Q: What does r2SCAN meta-GGA give for La₆SbO₁₂ in R3̄, rhombohedral?
A: The mean phonon frequency (La) is 123 cm-1, the mean phonon frequency (Sb) is 212 cm-1 and the mean phonon frequency (O) is 339 cm-1.

Task: estimate the r2SCAN meta-GGA result for M'-fergusonite HoTaO₄.
Answer: mean phonon frequency (Ho) 138 cm-1, mean phonon frequency (Ta) 188 cm-1 and mean phonon frequency (O) 464 cm-1

Task: estimate the r2SCAN+U result for CeB₂O₄Cl in P1̄, triclinic.
Answer: mean phonon frequency (Ce) 123 cm-1, mean phonon frequency (B) 907 cm-1, mean phonon frequency (O) 533 cm-1 and mean phonon frequency (Cl) 154 cm-1

Task: estimate the r2SCAN+U result for MgFeO₃ (magnesium iron oxide) in R3̄, rhombohedral.
Answer: mean phonon frequency (Mg) 314 cm-1, mean phonon frequency (Fe) 294 cm-1 and mean phonon frequency (O) 432 cm-1

Q: What does r2SCAN meta-GGA give for Ba3Te2O9 in R-3c?
A: The mean phonon frequency (Ba) is 91 cm-1, the mean phonon frequency (Te) is 245 cm-1 and the mean phonon frequency (O) is 415 cm-1.

Q: What does r2SCAN+rVV10 give for alpha-SeO₂?
A: The mean phonon frequency (Se) is 238 cm-1 and the mean phonon frequency (O) is 431 cm-1.

Task: estimate the r2SCAN+U result for GeV₂O₄F₂ in Pnma, orthorhombic.
Answer: mean phonon frequency (Ge) 300 cm-1, mean phonon frequency (V) 308 cm-1, mean phonon frequency (O) 489 cm-1 and mean phonon frequency (F) 311 cm-1

Task: estimate the r2SCAN meta-GGA result for Ag6HfF12 in R-3.
Answer: mean phonon frequency 179 cm-1, Debye temperature of the mean phonon frequency 344 K, widest phonon gap 102 cm-1, zero point energy 33.3 meV/atom and isochoric specific heat at 298 K 0.413 J/(g K)

Q: What does r2SCAN+rVV10 give for Ag2MnP2S6 in C2/c?
A: The mean phonon frequency (Ag) is 77 cm-1, the mean phonon frequency (Mn) is 138 cm-1, the mean phonon frequency (P) is 401 cm-1 and the mean phonon frequency (S) is 255 cm-1.

Task: estimate the r2SCAN meta-GGA result for CaAlH₅ (calcium aluminum hydride) in P2₁/c, monoclinic.
Answer: mean phonon frequency (Ca) 173 cm-1, mean phonon frequency (Al) 302 cm-1 and mean phonon frequency (H) 1056 cm-1

Task: estimate the r2SCAN meta-GGA result for α-Mg₂V₂O₇ in P2₁/c, monoclinic.
Answer: mean phonon frequency (Mg) 308 cm-1, mean phonon frequency (V) 414 cm-1 and mean phonon frequency (O) 458 cm-1

Task: estimate the r2SCAN meta-GGA result for Ag2SeS3 in Cc.
Answer: mean phonon frequency (Ag) 64 cm-1, mean phonon frequency (Se) 169 cm-1 and mean phonon frequency (S) 222 cm-1

Task: estimate the r2SCAN meta-GGA result for AuTaS2 in P-6m2.
Answer: mean phonon frequency 231 cm-1, Debye temperature of the mean phonon frequency 444 K, widest phonon gap 109 cm-1, zero point energy 43.0 meV/atom and isochoric specific heat at 298 K 0.198 J/(g K)

Q: What does r2SCAN+U give for BaCr(AsO₄)₂ in C2/m, monoclinic?
A: The mean phonon frequency (Ba) is 86 cm-1, the mean phonon frequency (Cr) is 339 cm-1, the mean phonon frequency (As) is 322 cm-1 and the mean phonon frequency (O) is 457 cm-1.

Q: What does r2SCAN meta-GGA give for Rb₂SrP₂O₇ in C2/c, monoclinic?
A: The mean phonon frequency (Rb) is 80 cm-1, the mean phonon frequency (Sr) is 144 cm-1, the mean phonon frequency (P) is 632 cm-1 and the mean phonon frequency (O) is 482 cm-1.

Q: What does r2SCAN+rVV10 give for LaI (lanthanum iodide) in P6₃/mmc, hexagonal?
A: The mean phonon frequency is 97 cm-1, the Debye temperature of the mean phonon frequency is 185 K, the widest phonon gap is 0 cm-1, the zero point energy is 17.9 meV/atom and the isochoric specific heat at 298 K is 0.184 J/(g K).

Task: estimate the r2SCAN+rVV10 result for K₂Sc₂NpS₆ (potassium scandium neptunium sulfide) in C2/m, monoclinic.
Answer: mean phonon frequency (K) 122 cm-1, mean phonon frequency (Sc) 209 cm-1, mean phonon frequency (Np) 105 cm-1 and mean phonon frequency (S) 228 cm-1

Task: estimate the r2SCAN+U result for ZnNiSnO₄ (zinc nickel tin oxide) in Imma, orthorhombic.
Answer: mean phonon frequency (Zn) 181 cm-1, mean phonon frequency (Ni) 233 cm-1, mean phonon frequency (Sn) 214 cm-1 and mean phonon frequency (O) 461 cm-1

Task: estimate the r2SCAN meta-GGA result for HfZr₂Pd₄Sb₄ (hafnium zirconium palladium antimonide) in I4̄2m, tetragonal.
Answer: mean phonon frequency (Hf) 121 cm-1, mean phonon frequency (Zr) 173 cm-1, mean phonon frequency (Pd) 145 cm-1 and mean phonon frequency (Sb) 135 cm-1

Task: estimate the r2SCAN+rVV10 result for HgCdTe2 in Pnma.
Answer: mean phonon frequency (Hg) 60 cm-1, mean phonon frequency (Cd) 89 cm-1 and mean phonon frequency (Te) 100 cm-1

Task: estimate the r2SCAN+rVV10 result for BaSrMnSe₃ (barium strontium manganese selenide) in Pnma, orthorhombic.
Answer: mean phonon frequency (Ba) 92 cm-1, mean phonon frequency (Sr) 103 cm-1, mean phonon frequency (Mn) 166 cm-1 and mean phonon frequency (Se) 126 cm-1

Q: What does r2SCAN+rVV10 give for C₁₄H₁₀Li₂O₆ in P2₁/c, monoclinic?
A: The mean phonon frequency (Li) is 448 cm-1, the mean phonon frequency (H) is 1667 cm-1, the mean phonon frequency (C) is 882 cm-1 and the mean phonon frequency (O) is 456 cm-1.

Task: estimate the r2SCAN meta-GGA result for L21 CeCu₂In.
Answer: mean phonon frequency (Ce) 121 cm-1, mean phonon frequency (Cu) 96 cm-1 and mean phonon frequency (In) 106 cm-1

Task: estimate the r2SCAN meta-GGA result for Ba₇Ga(BO₃)₆ in R3̄, rhombohedral.
Answer: mean phonon frequency 428 cm-1, Debye temperature of the mean phonon frequency 821 K, widest phonon gap 226 cm-1, zero point energy 79.6 meV/atom and isochoric specific heat at 298 K 0.409 J/(g K)

Task: estimate the r2SCAN meta-GGA result for BaPt(AsO₄)₂ in P3̄, trigonal.
Answer: mean phonon frequency (Ba) 79 cm-1, mean phonon frequency (Pt) 204 cm-1, mean phonon frequency (As) 326 cm-1 and mean phonon frequency (O) 467 cm-1

Q: What does r2SCAN meta-GGA give for SrCaGa₂N₂ (strontium calcium gallium nitride) in P4mm, tetragonal?
A: The mean phonon frequency (Sr) is 155 cm-1, the mean phonon frequency (Ca) is 186 cm-1, the mean phonon frequency (Ga) is 142 cm-1 and the mean phonon frequency (N) is 410 cm-1.

Task: estimate the r2SCAN meta-GGA result for intermetallic VPt₈ in I4/mmm, tetragonal.
Answer: mean phonon frequency (V) 180 cm-1 and mean phonon frequency (Pt) 122 cm-1

Task: estimate the r2SCAN meta-GGA result for bixbyite-type Sm₂O₃.
Answer: mean phonon frequency (Sm) 147 cm-1 and mean phonon frequency (O) 387 cm-1

Task: estimate the r2SCAN meta-GGA result for La2ScTaO7 in Imma.
Answer: mean phonon frequency (La) 128 cm-1, mean phonon frequency (Sc) 267 cm-1, mean phonon frequency (Ta) 171 cm-1 and mean phonon frequency (O) 401 cm-1

Task: estimate the r2SCAN meta-GGA result for wurtz-kesterite Li₂ZnGeSe₄.
Answer: mean phonon frequency (Li) 316 cm-1, mean phonon frequency (Zn) 142 cm-1, mean phonon frequency (Ge) 204 cm-1 and mean phonon frequency (Se) 140 cm-1

Task: estimate the r2SCAN meta-GGA result for CsBF₄ in Pnma, orthorhombic.
Answer: mean phonon frequency (Cs) 59 cm-1, mean phonon frequency (B) 904 cm-1 and mean phonon frequency (F) 332 cm-1

Task: estimate the r2SCAN meta-GGA result for LiYb₂Cl₅ (lithium ytterbium chloride) in C2/c, monoclinic.
Answer: mean phonon frequency (Li) 247 cm-1, mean phonon frequency (Yb) 73 cm-1 and mean phonon frequency (Cl) 163 cm-1